According to r²SCAN, an O atom (bonded to 1 In and 3 Zn; 3.98 Å from the defect) at an O vacancy holding two H (charge 0; as two H on metals; the missing O was bonded to 1 In and 2 Zn; nearest metals Zn at 2.2 Å, In at 2.2 Å, Zn at 2.4 Å, In at 2.9 Å and Zn at 3.2 Å) in amorphous oxide with a metal composition of In:Ga:Zn = 2:1:3 (remark: such values missed their lab check; a learned potential made the glass) has a NQCC C_Q for ¹⁷O of 4.37 MHz and a quadrupole asymmetry parameter η of 0.59. At the optB88-vdW//rev-vdW-DF2 level, CH₃C(CH₂)CH₃ on Al/Ni-terminated NiAl(110) (remark: the same calculation in rev-vdW-DF2 missed its lab check) shows a binding energy to the surface (negative if bound) of -0.57 eV and an E_f (vs. CH₄(g), H₂(g)) of 2.70 eV. According to HISS, O interstitial defect in amorphous InGaZnO₄, cooling rate = 3 K/ps (site with a peroxide configuration at q = 0, O–Ga = 1.98 Å and O–In = 2.13 Å on one O, O–Zn = 2.01 Å and O–In = 2.23 Å on the other) (remark: a learned potential made the glass; not checked against measurements, and a related check on crystals missed; a single hole may be bound too weakly; one site in one model) has an effective Hubbard correlation energy U of the defect of -0.28 eV. According to optB88-vdW//rev-vdW-DF2, Ru(Me-amd)2(CO) adsorbed on Ru(10-11) (Me-amd: N,N'-dimethylacetamidinate) (remark: the same calculation in rev-vdW-DF2 missed its lab check) has a ΔE_form, energy zero set by solid Ru and CH₄, NH₃, H₂O and H₂ gases of 6.03 eV. At the ωB97X-D3(BJ) level, the transition state of the gas-phase silylation Pt(CH3)3Cp + Si2H6 → Pt(SiH3)(CH3)2Cp + SiH3CH3 (singlet PES) shows an absolute value of the imaginary frequency of 193 cm⁻¹, a platinum–silicon interatomic distance for the additional bond joining the reactants of 2.43 Å, a MBO(Pt–Si) for the additional bond between reactants 1 and 2 of 0.60 and a Hirshfeld charge of the first reactant fragment of -0.01 e. According to rev-vdW-DF2 on r2SCAN+rVV10 geometries, the reaction Si-C + HF → Si-F + H-C of one molecule with one Si-C bond in non-crystalline SiCN hydrogenated to 39 at.% H (cell formula Si₃₆N₂₂C₂₈H₅₄) (attack on Si bonded to 2 N and 2 C, cleaving one 1.92 Å bond to C that carries 1 H and 3 Si, at 93°, 102° and 146° to that bond, site chosen for low TS energy) (remark: the same calculation in r2SCAN+rVV10 missed its lab check on reaction energies; the glass is a bond-switching model) has an energy of reaction from the separated gas molecule and glass, negative when energetically favored of -1.46 eV. According to r2SCAN+rVV10, the reaction C4H10O3P* + H2 → BuPO3H2 + H* at a full inhibitor layer of butylphosphonic acid (bound by BuPO3H2 + OH* → PC4H10O3* + H2O; 5.6 per nm²) on Cu₂O(100) surface bearing 5.6 bridging OH groups per nm², representing the native oxide of copper (supercell area of 1.43 nm²) (remark: this method missed its lab check on layers' densities and losses) has an E(adsorbed products) − E(separated reactants) of 0.60 eV, an overall energy change of reaction from isolated reactants to isolated products of 1.66 eV and a ΔE_des (gaseous product) of 1.06 eV. According to LC-ωPBE-D3(BJ)/SMD//B3LYP-D4, the aqueous reaction NH3 + SiH2(GeH3)2 → SiH2(NH2)(GeH3) + GeH4 (undissociated molecules at 1 mol/L in pure water, no explicit solvent) (remark: checked against only a few measurements) has a Gibbs free energy of reaction at 25 °C of -14.1 kJ/mol.